Calculated properties

| formula | space group | functional | result |
|---|---|---|---|
| Cu2HgSiS4 | I-42m, no. 121 | r2SCAN + SOC | energy separation between the VBM and the split-off band 0.068 eV; magnitude of the valence-band spin splitting 0.00 meV; conduction-band spin splitting Δc 0.00 meV |
| SrSiF6 | Fm-3m | r2SCAN + SOC | energy separation between the VBM and the split-off band 0.033 eV; magnitude of the valence-band spin splitting 0.00 meV; valence-band spin-splitting constant 0.00 eV Å; conduction-band spin splitting Δc 0.00 meV; conduction-band spin-splitting coefficient α 0.00 eV Å |
| ordered ZnSe0.25S0.75 | P-43m, no. 215 | r2SCAN + SOC | energy separation between the VBM and the split-off band 0.15 eV; magnitude of the valence-band spin splitting 0.00 meV; conduction-band spin splitting Δc 0.00 meV |
| magnesium germanium arsenide | I-42d, no. 122 | r2SCAN + SOC | energy separation between the VBM and the split-off band 0.29 eV; magnitude of the valence-band spin splitting 3 meV; valence-band spin-splitting constant 0.18 eV Å; conduction-band spin splitting Δc 0.00 meV |
| cesium hexafluoroplatinate(IV) | Fm-3m, no. 225 | r2SCAN + SOC | energy separation between the VBM and the split-off band 0.60 eV; magnitude of the valence-band spin splitting 0.00 meV; valence-band spin-splitting constant 0.00 eV Å; conduction-band spin splitting Δc 0.00 meV; conduction-band spin-splitting coefficient α 0.00 eV Å |
| ordered Mg0.25Cd0.5Zn0.25Se | I-4, no. 82 | r2SCAN + SOC | energy separation between the VBM and the split-off band 0.36 eV; magnitude of the valence-band spin splitting 0.00 meV; valence-band spin-splitting constant 0.06 eV Å; conduction-band spin splitting Δc 0.00 meV |
| Fr3LaF6 | C2/m, no. 12 | r2SCAN + SOC | energy separation between the VBM and the split-off band 0.51 eV; magnitude of the valence-band spin splitting 0.00 meV; valence-band spin-splitting constant 0.00 eV Å; conduction-band spin splitting Δc 0.00 meV; conduction-band spin-splitting coefficient α 0.00 eV Å |
| MgIn2Se4 | I-42m | r2SCAN + SOC | energy separation between the VBM and the split-off band 0.36 eV; magnitude of the valence-band spin splitting 0.00 meV; valence-band spin-splitting constant 0.07 eV Å; conduction-band spin splitting Δc 0.00 meV; conduction-band spin-splitting coefficient α 0.07 eV Å |
| NaLaOsH6 | F-43m | r2SCAN + SOC | energy separation between the VBM and the split-off band 0.40 eV; magnitude of the valence-band spin splitting 0.00 meV; conduction-band spin splitting Δc 14 meV; conduction-band spin-splitting coefficient α 0.20 eV Å |
| BaPtH6 | R-3m, no. 166 | r2SCAN + SOC | energy separation between the VBM and the split-off band 0.83 eV; magnitude of the valence-band spin splitting 0.00 meV; valence-band spin-splitting constant 0.00 eV Å; conduction-band spin splitting Δc 0.00 meV; conduction-band spin-splitting coefficient α 0.00 eV Å |
| ordered Sr0.5Ca0.5Se0.5S0.5 | R3m, no. 160 | r2SCAN + SOC | energy separation between the VBM and the split-off band 0.28 eV; magnitude of the valence-band spin splitting 0.00 meV; conduction-band spin splitting Δc 0.00 meV |
| Li6Te2S | I4/mmm | r2SCAN + SOC | energy separation between the VBM and the split-off band 0.67 eV; magnitude of the valence-band spin splitting 0.00 meV; valence-band spin-splitting constant 0.00 eV Å; conduction-band spin splitting Δc 0.00 meV; conduction-band spin-splitting coefficient α 0.00 eV Å |
| wurtzite zinc selenide | - | r2SCAN + SOC | energy separation between the VBM and the split-off band 0.37 eV; magnitude of the valence-band spin splitting 0.00 meV; conduction-band spin splitting Δc 0.00 meV |
| Rb2SnCl6 | Fm-3m | r2SCAN + SOC | energy separation between the VBM and the split-off band 0.069 eV; magnitude of the valence-band spin splitting 0.00 meV; valence-band spin-splitting constant 0.00 eV Å; conduction-band spin splitting Δc 0.00 meV; conduction-band spin-splitting coefficient α 0.00 eV Å |
| Li2O | Fm-3m | r2SCAN + SOC | energy separation between the VBM and the split-off band 0.033 eV; magnitude of the valence-band spin splitting 0.00 meV; valence-band spin-splitting constant 0.00 eV Å; conduction-band spin splitting Δc 0.00 meV; conduction-band spin-splitting coefficient α 0.00 eV Å |
| K2MgSiTe4 | I-42m, no. 121 | r2SCAN + SOC | energy separation between the VBM and the split-off band 0.45 eV; magnitude of the valence-band spin splitting 0.00 meV; conduction-band spin splitting Δc 0.00 meV |
| CsLiZnTe2 | I-4m2, no. 119 | r2SCAN + SOC | energy separation between the VBM and the split-off band 0.84 eV; magnitude of the valence-band spin splitting 0.00 meV; valence-band spin-splitting constant 0.06 eV Å; conduction-band spin splitting Δc 0.00 meV; conduction-band spin-splitting coefficient α 0.22 eV Å |
| Ba2CaSe3 | P-3m1 | r2SCAN + SOC | energy separation between the VBM and the split-off band 0.40 eV; magnitude of the valence-band spin splitting 0.00 meV; valence-band spin-splitting constant 0.00 eV Å; conduction-band spin splitting Δc 0.00 meV; conduction-band spin-splitting coefficient α 0.00 eV Å |
| Ca4MgS5 | Immm, no. 71 | r2SCAN + SOC | energy separation between the VBM and the split-off band 0.089 eV; magnitude of the valence-band spin splitting 0.00 meV; valence-band spin-splitting constant 0.00 eV Å; conduction-band spin splitting Δc 0.00 meV; conduction-band spin-splitting coefficient α 0.00 eV Å |
| ordered Cd0.25Zn0.75Te | P-43m, no. 215 | r2SCAN + SOC | energy separation between the VBM and the split-off band 0.85 eV; magnitude of the valence-band spin splitting 0.00 meV; conduction-band spin splitting Δc 0.00 meV |
| ZnGaAlTe4 | I-4 | r2SCAN + SOC | energy separation between the VBM and the split-off band 0.83 eV; magnitude of the valence-band spin splitting 0.00 meV; valence-band spin-splitting constant 0.10 eV Å; conduction-band spin splitting Δc 0.00 meV; conduction-band spin-splitting coefficient α 0.13 eV Å |
| AgHg2AlTe4 | I-42m, no. 121 | r2SCAN + SOC | energy separation between the VBM and the split-off band 0.70 eV; magnitude of the valence-band spin splitting 5 meV; valence-band spin-splitting constant 0.19 eV Å; conduction-band spin splitting Δc 0.00 meV; conduction-band spin-splitting coefficient α 0.17 eV Å |
| GaAl3Sb4 | P-43m | r2SCAN + SOC | energy separation between the VBM and the split-off band 0.67 eV; magnitude of the valence-band spin splitting 0.00 meV; conduction-band spin splitting Δc 0.00 meV |
| Be2Sn2As3P | C2 | r2SCAN + SOC | energy separation between the VBM and the split-off band 0.27 eV; magnitude of the valence-band spin splitting 8 meV; valence-band spin-splitting constant 0.40 eV Å; conduction-band spin splitting Δc 5 meV |